Simulation summary

| compound | space group | system | functional | remark | surface energy γ [J/m2] |
|---|---|---|---|---|---|
| BiSc<sub>2</sub>Te(11-20) surface | R-3m, #166 | thickness t = 6.2 Å | HSE06 | doubtful: it includes the strain energy of another functional's geometry | 0.84 |